Formula, Symmetry, Functional, Calculated minimum direct energy gap [eV], Directionally averaged hole effective mass (harmonic mean) [mₑ]
C5H8Te3, C2/c, HSE06+D3, 1.655, 1.536